Formula; System; Method; Remark; Result
5-layer stack of H-MoTe2 in AbA BcB CaC BcB CaC stacking; sites lettered from the bottom, anions in capitals; rev-vdW-DF2; not checked against measurements; "valence band maximum relative to the vacuum above -5.024 eV; conduction band minimum relative to the vacuum above -4.208 eV"
bilayer of CdI2-type ZnCl2 on PtS2 in parallel AbC AbC stacking (sites lettered from the bottom); sites lettered from the bottom, anions in capitals, strained to a common lattice; rev-vdW-DF2; not checked against measurements; "valence band maximum relative to the vacuum above -6.318 eV; conduction band minimum relative to the vacuum above -4.588 eV"
AbbA BccB stacking of GaSe-type In2SSe (S-In-In-Se from the bottom) on GaSe-type In2SSe (Se-In-In-S from the bottom); sites lettered from the bottom, anions in capitals; rev-vdW-DF2 with spin-orbit coupling; not checked against measurements; "valence band maximum relative to the vacuum above (at 0.15 of the way from Γ to K) -5.922 eV; share of the valence band maximum on layer 1 from the bottom 54 %; share of the valence band maximum on layer 2 from the bottom 46 %; conduction band minimum relative to the vacuum above (at Γ) -4.808 eV; share of the conduction band minimum on layer 1 from the bottom 45 %; share of the conduction band minimum on layer 2 from the bottom 55 %"
a 5-layer stack of InSe in AbbA BccB AbbA CaaC AbbA stacking; sites lettered from the bottom, anions in capitals; HSE06 on r2SCAN+rVV10 geometries; not checked against measurements; "valence band maximum relative to the vacuum above (at 0.09 of the way from Γ to M) -5.877 eV; share of the valence band maximum on layer 1 from the bottom 9 %; share of the valence band maximum on layer 2 from the bottom 23 %; share of the valence band maximum on layer 3 from the bottom 32 %; share of the valence band maximum on layer 4 from the bottom 26 %; share of the valence band maximum on layer 5 from the bottom 10 %"
a parallel bilayer of CdI2-type ZnBr2 on ZrSe2 in AbC AbC stacking; sites lettered from the bottom, anions in capitals, strained to a common lattice; HSE06 on r2SCAN+rVV10 geometries; not checked against measurements; "valence band maximum relative to the vacuum above (at Γ) -6.044 eV; share of the valence band maximum on layer 1 from the bottom 100 %; share of the valence band maximum on layer 2 from the bottom 0.00 %; conduction band minimum relative to the vacuum above (at M) -4.952 eV; share of the conduction band minimum on layer 1 from the bottom 99 %; share of the conduction band minimum on layer 2 from the bottom 1 %"
a bilayer of PtSSe (Se-Pt-S from the bottom) on PtSe2 in AbC AcB stacking; sites lettered from the bottom, anions in capitals, strained to a common lattice; rev-vdW-DF2; not checked against measurements; "valence band maximum relative to the vacuum above -6.013 eV; conduction band minimum relative to the vacuum above -5.322 eV"
single-layer GaInS2Se with the α-In2Se3 structure, layer sequence S–Ga–Se–In–S from the bottom; the polar form is the one with its fourfold metal below, in the reversed form with its fourfold metal above, on the polar form's lattice; r2SCAN+rVV10; not checked against measurements; "valence band maximum relative to the vacuum above (at 0.25 of the way from Γ to M) -5.570 eV; conduction band minimum relative to the vacuum above (at Γ) -4.171 eV"
monolayer boron phosphide on a polar monolayer of α-In2Se3-type Ga2Se3; 2×2 on √3×√3 cells, rotated by 30°, the polar layer strained to fit, the polar layer's dipole towards boron phosphide, which lies on its fourfold side; r2SCAN+rVV10; not checked against measurements; "valence band maximum relative to the vacuum above (at 0.41 of the way from Γ to K in the supercell's folded zone) -4.785 eV; share of the valence band maximum on layer 1 from the bottom 100 %; share of the valence band maximum on layer 2 from the bottom 0.00 %; conduction band minimum relative to the vacuum above (at K in the supercell's folded zone) -4.247 eV; share of the conduction band minimum on layer 1 from the bottom 3 %; share of the conduction band minimum on layer 2 from the bottom 97 %"
bilayer of GaSe-type Ga2SSe (S-Ga-Ga-Se from the bottom) on GaSe in AbbA BccB stacking; sites lettered from the bottom, anions in capitals, strained to a common lattice; r2SCAN+rVV10; not checked against measurements; "valence band maximum relative to the vacuum above (at 0.14 of the way from Γ to K) -5.680 eV; share of the valence band maximum on layer 1 from the bottom 61 %; share of the valence band maximum on layer 2 from the bottom 39 %; conduction band minimum relative to the vacuum above (at Γ) -3.652 eV; share of the conduction band minimum on layer 1 from the bottom 8 %; share of the conduction band minimum on layer 2 from the bottom 92 %"
ZrSSe (Se-Zr-S upward) on SnS2, AbC BaC stacked heterobilayer; sites lettered from the bottom, anions in capitals, strained to a common lattice; rev-vdW-DF2 with spin-orbit coupling; not checked against measurements; "valence band maximum relative to the vacuum above (at Γ) -5.865 eV; share of the valence band maximum on layer 1 from the bottom 0.00 %; share of the valence band maximum on layer 2 from the bottom 100 %; conduction band minimum relative to the vacuum above (at M) -5.516 eV; share of the conduction band minimum on layer 1 from the bottom 98 %; share of the conduction band minimum on layer 2 from the bottom 2 %"
parallel-stacked bilayer MoSi2N4 (AbBcBbA BcCaCcB); at +4% biaxial strain, sites lettered from the bottom, anions in capitals; rev-vdW-DF2 with spin-orbit coupling; not checked against measurements; "valence band maximum relative to the vacuum above (at Γ) -5.109 eV; share of the valence band maximum on layer 1 from the bottom 97 %; share of the valence band maximum on layer 2 from the bottom 3 %; conduction band minimum relative to the vacuum above (at K) -4.345 eV; share of the conduction band minimum on layer 1 from the bottom 0.00 %; share of the conduction band minimum on layer 2 from the bottom 100 %"
bilayer of SnSSe (S-Sn-Se from the bottom) in AbC BcA stacking; sites lettered from the bottom, anions in capitals; HSE06 on r2SCAN+rVV10 geometries; not checked against measurements; "valence band maximum relative to the vacuum above (at 0.04 of the way from Γ to M) -6.304 eV; share of the valence band maximum on layer 1 from the bottom 100 %; share of the valence band maximum on layer 2 from the bottom 0.00 %; conduction band minimum relative to the vacuum above (at M) -4.978 eV; share of the conduction band minimum on layer 1 from the bottom 19 %; share of the conduction band minimum on layer 2 from the bottom 81 %"